Computed values

According to HSE06, neutral antisite In on the Sc sublattice in Sc2In3GaN6 (space group C2/m, #12) (supercell size: 36 atoms, reference: pure elements) (remark: doubtful: it includes the strain energy of another functional's geometry) has an E_f of 4.51 eV.
At the rVV10 level, Si substituting for Sb (site 2 of 3) in SbS (space group P-3m1) (1 in 24) shows a lattice parameter a of 4.048 angstrom, a lattice parameter c of 22.43 angstrom, a ⟨d⟩ from the doped site to its 6 NNs of 2.772 angstrom and a ΔV/V (per-atom volumes) of 0.507 %.
According to HSE12, Li4Sr4BiSb3 (space group I4mm, #107) has a volume of 28.0 Å^3/atom.
At the PBEsol level, Ag2SiSeTe2 (space group Cmc21) (remark: doubtful: the gap is so narrow that the bands may be inverted) shows an average electron effective mass of 0.08 m₀.
At the SevenNet-l3i5 (machine-learned potential) level, a Mn substitutional on Al in Ga2AlN3 (space group Cc, #9) (1/6 substitution) shows a substitution energy of 3.50 eV.
According to AM05, Hg substituting for Cu in BaCu2O2 (space group I41/amd) (1 in 12) has a computed energy gap between occupied and unoccupied states of 0.024 eV.
At the HSE06 level, the (110) surface plane of MnFe3PtNi3 (space group P4mm, #99) (7.3 Å thick film) shows a net spin moment of 2.07 Bohr magnetons per atom.
At the PBEsol level, a Pd substitutional in body-centered cubic V (1/32 substitution) shows a substitution energy of -0.95 eV.
According to HSE03, the (100) surface plane of Rh3Cu (space group I4/mmm, #139) (3.7 Å thick film) has a density of states N(E) averaged over approximately EF ± 0.2 eV of 1.108 states/eV per atom.
According to PBEsol, neutral antisite Si on the Fe sublattice (14-fold site) in Fe5Al2Si (space group Fmmm, #69) (32 atoms per supercell) has a highest spin magnetic moment among all atomic sites of 2.207 μ_B.
At the r2SCAN level, neutral interstitial O in WGeSi (space group I4mm, #107) (supercell size: 36 atoms, reference: pure elements) shows an E_f of 1.55 eV.
At the r2SCAN+SOC level, the (110) surface plane of Mo2AsS2 (space group P2_1/m, #11) (11.2 Å thick film) shows a density of states N(E) averaged over approximately EF ± 0.2 eV of 0.487 states/eV per atom.
At the r2SCAN level, a neutral Mn vacancy in Fr2MnCl4 (space group I4/mmm, #139) (supercell size: 28 atoms, reference: pure elements) shows an E_f of 4.04 eV.
According to r2SCAN+D3(BJ), a neutral Sn vacancy (site 5 of 5) in Sn7ZnO8 (space group Amm2) (32-atom cell, from the pure elements) has an E_f of 2.93 eV.
According to HSE06, ordered Mg0.5Zn2.5Pd (space group C2/m, #12) has a computed energy band gap of 0.00 eV.
At the r2SCAN level, C substituting for N (next to 3 In, 1 Sc and 2 Y) in YScInN3 (space group P2/m) (1 in 12) shows a lattice parameter a of 5.802 angstrom, a b-axis length of 3.352 angstrom, a lattice parameter c of 8.046 angstrom, a ⟨d⟩ from the doped site to its 6 NNs of 2.344 angstrom and a ΔV/V (per-atom volumes) of 0.970 %.
At the LDA level, the (010) surface plane of Ag3InSn2 (space group Cmcm, #63) (12.8 Å thick film) shows an E_vac − EF of 4.48 eV.
At the optPBE-vdW level, the (010) surface of ZrTi4Mn (space group C2/m) (8.9 Å film) (remark: doubtful: it includes the strain energy of another functional's geometry) shows an E_surf of 1.87 J/m².
At the HISS level, a nanosheet of AuInTe2 (space group Pccm, #49) (1 monolayer) shows a computed energy band gap of 2.69 eV.
According to rVV10, a sheet of ScGe2Sb3Te8 (space group Cm) (1 layer) has a cleavage energy Ecl of 0.44 J/m².
According to HSE06, a N substitutional on O (4-fold site) in Zr3SiO8 (space group I-42m, #121) (1/32 substitution) has a computed largest energy gap near the Fermi level of 2.566 eV, a computed energy gap between occupied and unoccupied states of 2.154 eV, a total magnetic moment per cell of 1 μ_B and a highest spin magnetic moment among all atomic sites of 0.579 μ_B.
At the r2SCAN level, a neutral N interstitial in In3Ga2N5 (space group R3m) (30-atom cell) (remark: doubtful: the moment doesn't fit the electron count, so bands are partly filled on this k-mesh) shows a total magnetic moment per cell of 1.125 μ_B and a highest spin magnetic moment among all atomic sites of 0.337 μ_B.
According to PBEsol, a K substitutional on Hf in HfWSi (space group Pnma, #62) (1/8 substitution) has a density of states N(E) averaged over approximately EF ± 0.4 eV of 0.328 states/eV per atom.
According to optB88-vdW, neutral antisite Hg on the Zr sublattice in ZrHgS2 (space group R-3m, #166) (supercell size: 28 atoms, reference: pure elements) (remark: doubtful: it includes the strain energy of another functional's geometry) has an E_f of 5.21 eV.
At the HISS+SOC level, the (100) surface plane of AuTlS2 (space group P4/mbm, #127) (3.7 Å thick film) shows a CBM depth below vacuum of 4.36 eV.
At the MACE-MPA-0 (machine-learned potential) level, a neutral Hf vacancy in HfCo5 (space group F-43m, #216) (Co-rich case, periodic cell with 24 atoms) shows an E_f of 3.71 eV.
According to PBEsol, a N substitutional on O in K2SO3 (space group P-3m1, #164) (1/18 substitution) has a total magnetic moment per cell of 1 μ_B and a highest spin magnetic moment among all atomic sites of 0.224 μ_B.
According to PBEsol, a neutral Ru vacancy in TaRuCoZn (space group F-43m, #216) (32 atoms per supercell) has a density of states N(E) averaged over approximately EF ± 0.4 eV of 0.373 states/eV per atom.
According to r2SCAN+rVV10, a neutral Sc interstitial in Sc3Ge2 (space group R-3) (30-atom cell, Sc-rich) has an E_f of 0.59 eV.
According to HISS, GdPd2In (space group Fm-3m) has a density of states N(E) averaged over approximately EF ± 0.2 eV of 0.448 states/eV per atom, a near-EF spin polarization of -5.71 % and a highest spin magnetic moment among all atomic sites of 7.117 μ_B.
According to r2SCAN+SOC, a Nb substitutional on W (15-fold site) in W3CoB3 (space group Cmcm, #63) (1/18 substitution) has a substitution energy of -0.80 eV.
According to OFR2, neutral antisite Zr on the Pt sublattice (next to 4 Mg and 4 Zr) in Mg2ZrPt3 (space group P-3m1, #164) (supercell size: 36 atoms, reference: pure elements) (remark: doubtful: it includes the strain energy of another functional's geometry) has an E_f of 2.57 eV.